crystal; space group; case; functional; remark; result
L21 NbRu2Al; -; [001] axis strained uniaxially by +1.6%; PBEsol+DMFT; -; "long-time d-shell moment in the paramagnet (maximum over sites) 0.075 μ_B; largest instantaneous d-shell magnetic moment 1.649 μ_B"
RhRu; Pm-3m; on the lattice of RhAl; PBEsol+DMFT; -; "long-time d-shell moment in the paramagnet (maximum over sites) 0.365 μ_B; largest instantaneous d-shell magnetic moment 1.640 μ_B; m*/m_band 1.377"
VS2; P42/mnm; -; PBEsol+DMFT; -; "long-time d-shell moment in the paramagnet (maximum over sites) 0.446 μ_B; largest instantaneous d-shell magnetic moment 1.852 μ_B; m*/m_band 1.397"
Li2RhO2F; #164; -; PBEsol+DMFT; -; "long-time d-shell moment in the paramagnet (maximum over sites) 0.026 μ_B; largest instantaneous d-shell magnetic moment 0.981 μ_B"
Mn3Pt2; P4/mmm; -2% uniaxial strain along [100]; PBEsol+DMFT; not the ground state; "long-time d-shell moment in the paramagnet (maximum over sites) 3.811 μ_B; largest instantaneous d-shell magnetic moment 3.933 μ_B"
MgLaNi2Ge2; P-3m1; -; PBEsol+DMFT; -; "long-time d-shell moment in the paramagnet (maximum over sites) 0.061 μ_B; largest instantaneous d-shell magnetic moment 0.962 μ_B; m*/m_band 1.167"
WNi2; #71; -; PBEsol+DMFT; -; "long-time d-shell moment in the paramagnet (maximum over sites) 0.029 μ_B; largest instantaneous d-shell magnetic moment 1.046 μ_B; m*/m_band 1.203"
Cd2MnS3; #186; +2% (11-20) biaxial strain; PBEsol+DMFT; not the ground state; "long-time d-shell moment in the paramagnet (maximum over sites) 4.825 μ_B; largest instantaneous d-shell magnetic moment 4.843 μ_B"
TiSnSSe3; P3m1; at 1.5 GPa; PBEsol+DMFT; -; "long-time d-shell moment in the paramagnet (maximum over sites) 0.054 μ_B; largest instantaneous d-shell magnetic moment 1.437 μ_B"
NbPt; #51; -; PBEsol+DMFT; -; "long-time d-shell moment in the paramagnet (maximum over sites) 0.141 μ_B; largest instantaneous d-shell magnetic moment 1.741 μ_B; m*/m_band 1.120"
Hf2TiSiC4; P3m1; -; PBEsol+DMFT; -; "long-time d-shell moment in the paramagnet (maximum over sites) 0.011 μ_B; largest instantaneous d-shell magnetic moment 1.461 μ_B"
Zr2Fe; #140; -; PBEsol+DMFT; -; "long-time d-shell moment in the paramagnet (maximum over sites) 0.213 μ_B; largest instantaneous d-shell magnetic moment 1.760 μ_B; m*/m_band 1.161"
Pb2VO4; #139; -; PBEsol+DMFT; -; "long-time d-shell moment in the paramagnet (maximum over sites) 0.721 μ_B; largest instantaneous d-shell magnetic moment 1.594 μ_B; m*/m_band 2.138"
KRuO3; P21/m; -; PBEsol+DMFT; -; "long-time d-shell moment in the paramagnet (maximum over sites) 0.754 μ_B; largest instantaneous d-shell magnetic moment 1.730 μ_B; m*/m_band 1.978"
YRuIr; #74; +1.5% (001) biaxial strain; PBEsol+DMFT; -; "long-time d-shell moment in the paramagnet (maximum over sites) 0.216 μ_B; largest instantaneous d-shell magnetic moment 1.576 μ_B; m*/m_band 1.151"
RuCuAl2; #65; -; PBEsol+DMFT; -; "long-time d-shell moment in the paramagnet (maximum over sites) 0.069 μ_B; largest instantaneous d-shell magnetic moment 1.357 μ_B; m*/m_band 1.076"